Simulation summary

Within r2SCAN+rVV10, Mo 2-atom cluster on α-cristobalite SiO2(101) with 4.9 F per square nanometre (lowest in energy among the heaped or upright isomers) is found to have a shortest intracluster Mo–Mo distance of 2.00 angstrom, a closest contact with a surface O atom of 3.09 angstrom, a net atomic charge summed over the cluster, Bader method of 0.11 e, a sum of the Hirshfeld spin moments of the cluster atoms of 0.1 Bohr magnetons and a cluster–support adhesion energy, E_adh (gas-phase cluster fixed in the adsorbed geometry as reference, positive for binding) of 0.26 eV.

Within r2SCAN+rVV10, Mo5 cluster adsorbed on monolayer MoTe2 (lowest in energy among the heaped or upright isomers) is found to have a shortest intracluster Mo–Mo distance of 2.28 angstrom, a closest contact with a surface Te atom of 2.69 angstrom, a net atomic charge summed over the cluster, Bader method of 0.82 e, a sum of the Hirshfeld spin moments of the cluster atoms of 1.9 Bohr magnetons and a cluster–support adhesion energy, E_adh (gas-phase cluster fixed in the adsorbed geometry as reference, positive for binding) of 4.51 eV.

Within r2SCAN+rVV10, the clean m-HfO2(-111) surface with an adsorbed Mo_2 cluster (lowest-energy flat-lying configuration) is found to have a shortest intracluster Mo–Mo distance of 2.01 angstrom, a closest contact with a surface O atom of 2.14 angstrom, a net atomic charge summed over the cluster, Bader method of 0.37 e, a sum of the Hirshfeld spin moments of the cluster atoms of 0.0 Bohr magnetons and a cluster–support adhesion energy, E_adh (gas-phase cluster fixed in the adsorbed geometry as reference, positive for binding) of 2.76 eV.

Within r2SCAN+rVV10, Mo_5 on bare Si(100)-p(2×2) featuring buckled surface dimers, no passivation (lowest in energy among the heaped or upright isomers) (remark: an atom lies within the surface) is found to have a shortest intracluster Mo–Mo distance of 2.26 angstrom, a closest contact with a surface Si atom of 2.41 angstrom, a net atomic charge summed over the cluster, Bader method of 1.42 e, a sum of the Hirshfeld spin moments of the cluster atoms of 0.9 Bohr magnetons and a cluster–support adhesion energy, E_adh (gas-phase cluster fixed in the adsorbed geometry as reference, positive for binding) of 15.07 eV.